Computed values

r2SCAN run on low-density amorphous InGaZnO4 (5.24 g/cm³), Ga atom (bonded to 4 O; 2.47 Å from the defect) at interstitial H (charge +1; as a hydroxyl; nearest metals Ga at 2.5 Å, Ga at 2.6 Å, Zn at 2.6 Å, In at 2.7 Å and Ga at 2.9 Å) (remark: not checked against measurements; a learned potential made the glass; without the cell's charged background, about 0.2 eV higher per unit of positive charge; with the core hole its sign may differ) finished: initial-state Ga 1s binding-energy shift (relative to its element's mean in the defect-free film) = 0.28 eV, initial-state Ga 1s binding-energy shift (relative to the same atom without the defect) = 0.19 eV
transition-state theory on r²SCAN+rVV10 run on amorphous SiO2 with 4.1 OH/nm², tris(acetylacetonato)ruthenium adsorbed on a full inhibitor layer of acetic acid (bound by AcOH + OH* → C2H3O2* + H2O; 3.4 per nm²), less one molecule per cell,, supercell area 1.45 nm², p_gas = 10 Pa (remark: not checked against measurements; crowded by its periodic images; one patch of a glass that a learned potential made; the slab has a lower form; with estimated vibrations) finished: log10 of the equilibrium fractional coverage by the intact molecule, ignoring reactions (250 °C) = -4.6